Calculated properties

We ran r2SCAN+rVV10//rev-vdW-DF2 on the reaction Mo(C6H6)* + O* → Mo* + cyclo[CH(O)CHCHCHCHCH]* on Mo(111) (remark: the same calculation in rev-vdW-DF2 missed its lab check; the saddle is only one stage's, and another may be higher; DFT didn't follow the whole path) and found that its Ea relative to separately adsorbed reactants is 1.87 eV.

When CH3C(CH)CH2* + O* -> CH2C(CH)CH2* + OH* on Ru (10-15) is calculated with RPBE//rev-vdW-DF2, the Ea relative to separately adsorbed reactants is 1.83 eV.